Simulation summary

compound  symmetry  system  expt.  method  remark  result
Sn3Si7  I-4m2  -1.5% uniaxial strain along [110]  -  GFN1-xTB (tight binding)  -  E_strained − E_unstrained 1.187 meV atom⁻¹; uniaxial stress (tension positive) -0.915 GPa
Zr3Ti3Ge2P  P-62m  -  -  HISS  -  average volume per atom 17.2 Å^3/atom
BeCd3S2Se2  R3m  on the lattice of BeZn3S2Se2  -  DFT-PBEsol  -  theoretical band gap 1.34 eV
diniobium carbide  P-3m1  ε_biax = +1.6% in the (10-10) plane  -  DFT-PBEsol  -  average DOS within approximately ±0.2 eV of the Fermi level 0.427 states/eV per atom; mean magnitude of the group velocity on the Fermi surface 4.076 10⁵ m/s; E_strained − E_unstrained 5.842 meV atom⁻¹; average in-plane stress (tensile positive) 5.055 GPa
magnesium germanium nitride  P3m1  -3% axial strain in the [0001] direction  unstrained MgGeN2 (Pna21): density 4.41 g/cm³ (X-ray density, X-ray powder diffraction)  DFT-r2SCAN  -  a 3.229 angstrom; length of lattice vector c 5.192 angstrom; density 4.426 g/cm3; mean NN distance 1.867 angstrom; minimum first-shell distance around N 1.751 angstrom; maximum first-shell N–neighbour separation r_max 2.093 angstrom
Ti2GeO  R-3m  -  -  DFT-PBEsol  -  average DOS within approximately ±0.2 eV of the Fermi level 0.824 states/eV per atom; mean magnitude of the group velocity on the Fermi surface 2.899 10⁵ m/s; direction-averaged ω_p 4.455 eV; unscreened plasma energy in the basal plane 4.903 eV; ρ_0λ averaged over transport directions 9.027 10⁻¹⁶ Ω m²; ab-plane ρ × λ 7.654 10⁻¹⁶ Ω m²
Hf₂S₄SeSnTe  Cm  +2.25% shear, axes [100] and [010]  -  rVV10  without LO-TO splitting  highest phonon wavenumber at q = 0 (without LO–TO splitting) 304 cm^-1
InLa₂MgN  P4/mmm  -  -  PET-OMat-S (machine-learned potential)  -  average volume per atom 24.1 Å^3/atom
HLaTe₂  P2₁/m  -  -  DFT-r2SCAN  -  average volume per atom 30.8 Å^3/atom
Ba₄S₈SiSn  Pm  -  -  optB86b-vdW  doubtful: it includes the strain energy of another functional's geometry  ΔH_f -1.72 eV per atom
Co₂RhTi  I4/mmm  4.5 GPa  -  DFT-PBEsol  -  theoretical band gap 0.00 eV
Na3TaS2Se2  Fmm2  -  -  vdW-DF2  -  wavenumber of the lowest-lying optical phonon at the Brillouin zone centre (negative if imaginary) 72.67 cm^-1
AlAsGa₃N₃  Pm  ε_biax = +2.4% in the (001) plane  -  SevenNet-0 (machine-learned potential)  -  wavenumber of the lowest-lying optical phonon at the Brillouin zone centre (negative if imaginary) 76.28 cm^-1
MgPb₄S₃Se₂  I4mm  -  -  DFT-HSE06  -  CBM effective mass 0.27 mₑ
InNi₃Zn₂  R-3m  -  -  DFT (LDA)  -  theoretical band gap 0.00 eV
Al5NP4  Imm2  -  -  DFT-PBEsol  without LO-TO splitting  highest phonon wavenumber at q = 0 (without LO–TO splitting) 647 cm^-1
dinickel germanide  P6₃/mmc  ε_biax = -0.5% in the (11-20) plane  -  HISS  -  theoretical band gap 0.00 eV
Mg₃STe₃Zn  R3m  -  -  DFT-r2SCAN  -  CBM effective mass 0.22 mₑ
BaLa₂O₆Sn  R3  -  -  DFT-HSE06  without LO-TO splitting  highest phonon wavenumber at q = 0 (without LO–TO splitting) 574 cm^-1
CdHg6Se5Te2  R3m  on the lattice of MgHg6Se5Te2  -  SevenNet-l3i5 (machine-learned potential)  without LO-TO splitting  highest phonon wavenumber at q = 0 (without LO–TO splitting) 178 cm^-1
CrNbO₆Sr₂  C2/m  -  -  PET-OMat-S+D3(BJ) (machine-learned potential)  not the ground state; without LO-TO splitting  highest phonon wavenumber at q = 0 (without LO–TO splitting) 814 cm^-1
Nb2CuC  P63/mmc  -  -  DFT-PBEsol  -  wavenumber of the lowest-lying optical phonon at the Brillouin zone centre (negative if imaginary) 50.56 cm^-1
CsBeP  P63/mmc  -  -  DFT-r2SCAN  -  wavenumber of the lowest-lying optical phonon at the Brillouin zone centre (negative if imaginary) 42.81 cm^-1; lattice thermal conductivity at 300 K, averaged over x, y and z 12.21 W m-1 K-1; κ_lat ⊥ c at 300 K 16.04 W m-1 K-1; Tr(κ_L)/3 at 300 K with zero isotopic mass variance 12.21 W m-1 K-1
Cu₄HfZr  F-43m  -  -  WC  -  theoretical band gap 0.00 eV